[PET-MAD-S 1.6 (machine-learned potential)] Ni₆GeTe₂ in I4mm, substitutional S on the Te site (STe) (8-fold site), 1 out of 8: ΔE_sub = -0.2 eV
[N12] α-cristobalite GeO2 in P41212, Pb substituting for Ge, 1 in 8 (remark: doubtful: it includes the strain energy of another functional's geometry): ΔE_sub = 3.8 eV
[r2SCAN+SOC] CaPtGeSi₂ in I4mm, substitutional As on the Ge site (AsGe), 1 out of 9 (remark: doubtful: it includes the strain energy of another functional's geometry): ΔE_sub = -0.2 eV
[DFT (r2SCAN)] In₅Al₂As₄Sb₃ in Cm, substitutional Ga on the Al site (GaAl) (next to 3 As and 1 Sb), 1 out of 6: ΔE_sub = 0.3 eV
[DFT (PBEsol)] infinite-layer CaCuO₂, substitutional Co on the Cu site (CoCu), 1 out of 8: ΔE_sub = -0.1 eV
[hybrid DFT (HSE06)] Rh₂Pd in I4/mmm, substitutional Ni on the Rh site (NiRh), 1 out of 18 (remark: doubtful: the cells may be in different spin or electronic states, so their differences needn't come from the stated change): ΔE_sub = -2.9 eV
[hybrid DFT (HSE06)] NbSn5 in Pmma, Ta substituting for Nb, 1 in 4: ΔE_sub = 0.5 eV
[DFT (r2SCAN)] HfNb₃WC₅ in R3m, substitutional Ti on the W site (TiW), 1 out of 4: ΔE_sub = -3.0 eV
[DFT-LDA] Cu₂CdGeSe₂Te₂ in C2, substitutional Si on the Ge site (SiGe), 1 out of 4 (remark: doubtful: it includes the strain energy of another functional's geometry): ΔE_sub = -0.2 eV
[PET-OMAD-S (machine-learned potential)] Pb₅S₂SeTe₂ in C2, substitutional As on the S site (AsS) (site 1 of 2), 1 out of 6: ΔE_sub = 1.2 eV
[PET-OMat-S (machine-learned potential)] La₃MnAlS₇ in P6₃, substitutional Ga on the Mn site (GaMn), 1 out of 4 (remark: not the ground state): ΔE_sub = 0.6 eV
[DFT-LDA] In3Ga3SeTe5 in Cm, Pb substituting for Ga (site 2 of 3), 1 in 9 (remark: doubtful: it includes the strain energy of another functional's geometry): ΔE_sub = 1.0 eV